Crystal, Symmetry, Case, Functional, Remark, Result
orthorhombic La₃Zn₂Sn₂, Immm, "neutral V_Zn center, 35-atom supercell", DFT-r2SCAN, -, density of electronic states g(E) within roughly 0.4 eV on either side of the Fermi level 0.784 states/eV per atom
SnGeTe₃, -, 2D sheet, MS1, "doubtful: the average over energy may be far from the value at the Fermi level itself, and can even change the other way", density of electronic states g(E) within roughly 0.4 eV on either side of the Fermi level 0.384 states/eV per atom
tetragonal Ca₂Cu₃ZnGe₄, P-4m2, "neutral Ge_Cu center (5-fold site), 30-atom supercell", DFT-HSE06, -, density of electronic states g(E) within roughly 0.4 eV on either side of the Fermi level 0.254 states/eV per atom
hexagonal Mg₆In₂Ga, P-62m, -, DFT (LDA), doubtful, density of electronic states g(E) within roughly 0.4 eV on either side of the Fermi level 0.327 states/eV per atom
trigonal Mo₂V₂S₅Te₃, P3m1, "I_Te center (site 1 of 3), sublattice concentration 1/9", rVV10, -, density of electronic states g(E) within roughly 0.4 eV on either side of the Fermi level 0.442 states/eV per atom; spin polarization around the Fermi energy -18.47 %; net magnetic moment of the simulation cell (spin only) 4.24 μB; maximum atom-resolved spin moment 0.664 μB
CrB-type scandium monosilicide, -, "Ca_Sc center, sublattice concentration 1/14", DFT-HSE06, -, density of electronic states g(E) within roughly 0.4 eV on either side of the Fermi level 0.388 states/eV per atom
Si3C, P-6m2, -, DFT-HSE06, -, density of electronic states g(E) within roughly 0.4 eV on either side of the Fermi level 0.110 states/eV per atom
monoclinic TaNb₃AsP₃, Cm, -, r2SCAN+SOC, -, density of electronic states g(E) within roughly 0.4 eV on either side of the Fermi level 0.212 states/eV per atom